When a neutral missing N atom in ordered Hf0.5Zr0.5N (P-6m2) (36-atom cell) is calculated with DFT-PBE, the density of states within about 0.4 eV of the Fermi level is 0.285 states/eV per atom.

When a substitutional S impurity at the O site (next to 1 Al) in ordered InGa0.5Al0.5O3 (P-6m2) (1 in 24) is calculated with HSE06@PBE, the theoretical widest gap near the Fermi level is 3.013 eV and the theoretical gap between filled and empty levels is 3.013 eV.

When the (010) surface of Sc3AlN4 (C2/m) (6.2 Å film) is calculated with DFT (r2SCAN), the ionization energy is 3.60 eV.

We ran DFT (LDA) on K2Bi3Pb (R-3m) (remark: doubtful: the k-mesh, or the interpolation on it, may be too coarse) and found that its density of states within about 0.4 eV of the Fermi level is 0.394 states/eV per atom.

We ran DFT-PBEsol on a substitutional In impurity at the Ga site in ScGaAl2O6 (R3) (1 in 4) and found that its substitution energy is 1.05 eV.

We ran DFT (r2SCAN) on the (110) surface of zinc-blende TiC (8.3 Å film) and found that its electron affinity is 3.27 eV.

We ran SevenNet-0 (machine-learned potential) on a neutral missing O atom (4-fold site) in ordered In0.5Al1.5O3 (R3) (40-atom cell, from the pure elements) and found that its formation energy is 4.87 eV.

We ran DFT-PBE on the (11-20) surface of ZnInAlS4 (R3m) (5.9 Å film) and found that its mean distance to the nearest neighbour is 2.334 Å, its distance between the film's outermost nuclei is 6.060 Å and its shortest distance between two atoms is 2.196 Å.

We ran LAK on the (110) surface of metacinnabar (HgS) (16.6 Å film) and found that its electron affinity is 5.16 eV.

When ordered InSb0.25As0.75 (P-43m) is calculated with DFT-PBE (remark: doubtful: the k-mesh, or the interpolation on it, may be too coarse), the shear modulus (Hill average) is 17.10 GPa, the Young's modulus (Hill average) is 45.56 GPa, the Poisson's ratio (Hill average) is 0.332, the Vickers hardness (empirical estimate) is 2.582 GPa, the longitudinal speed of sound in a polycrystal is 3.568 km/s and the transverse speed of sound in a polycrystal is 1.790 km/s.

We ran MACE-MPA-0 (machine-learned potential) on the (010) surface of InGaAlP3 (Imm2) (7.9 Å film) and found that its surface energy is 0.67 J/m2.

We ran DFT (r2SCAN) on InAl3Ga2N6 (P1) and found that its energy of mixing from InGa5N6 and InAl5N6 in the R3 structure is 4.243 meV/atom.

When the (110) surface of zinc-blende AlP (F-43m) (11.6 Å film) is calculated with r2SCAN+D3(BJ), the electron affinity is 4.45 eV.

When In substituting for Si in willemite-II Si3N4 (I-43d) (1 in 12) is calculated with RPBE, the net spin moment of the cell is 0.996 μB and the largest spin moment on one atom is 0.044 μB.

When the (10-10) surface of zincite (ZnO) (8.5 Å film) is calculated with DFT-PBE, the mean distance to the nearest neighbour is 1.929 Å, the distance between the film's outermost nuclei is 6.646 Å and the shortest distance between two atoms is 1.871 Å.

We ran DFT-PBEsol on the (010) surface of SnSi2Ge3 (Imm2) (18.2 Å film, hydrogen-capped) and found that its surface energy relative to the bulk and H2 molecules is 0.257 J/m².

When a substitutional N impurity at the O site in NbO (Pm-3m) (1 in 12) is calculated with DFT-PBEsol, the density of states within about 0.4 eV of the Fermi level is 0.353 states/eV per atom.

We ran DFT-PBEsol on an ultrathin sheet of PbCl2 and found that its ionization energy is 7.23 eV.

We ran DFT-PBEsol on ordered Cd0.5Mg0.5S (P3m1) and found that its volume is 23.7 Å³/atom.

We ran PET-OMAD-S (machine-learned potential) on a neutral Sn-on-Ge antisite (next to 4 Si) in ordered Sn0.125Si0.375Ge0.5 (Pmm2) (32-atom cell, from the pure elements) and found that its formation energy is 0.30 eV.

We ran r2SCAN+D4 on In4S3 (Pnnm) and found that its volume is 25.6 Å³/atom.

We ran DFT (r2SCAN) on the (100) surface of NbSiAs (P4/nmm) (7.0 Å film) and found that its surface energy is 1.99 J/m2.

When the (11-20) surface of Cd2PI (P3m1) (8.7 Å film) is calculated with DFT-PBE, the ionization energy is 5.23 eV.

We ran DFT-PBEsol on the (100) surface of ordered SrZr0.5Ti0.5O3 (I4/m) (11.2 Å film) and found that its electron affinity is 3.20 eV.